First-principles data

At the rev-vdW-DF2//r2SCAN+rVV10 level, the reaction [C7H5O]* + Hf(NMe2)4 → NMe2* + [C7H5O]Hf(NMe2)3* (Hf(NMe2)4 = tetrakis(dimethylamido)hafnium) at a full inhibitor layer of benzaldehyde (bound by benzaldehyde → C7H5O* + ½ H2; 2.5 per nm²), less one molecule per cell, on pristine Ru(0001) (1.57 nm² periodic slab model) (remark: not checked against measurements) shows a ΔEr for forming the adsorbed products from the non-interacting reactants of -1.58 eV.
According to r2SCAN+rVV10//rev-vdW-DF2, the CH3C(CH2)(CH3)N* fragmentation step giving CH3C(CH3)N* + CH2* on an Mo(110) slab (remark: not checked against measurements) has a reaction energy at infinite separation of the adsorbed species of -0.28 eV.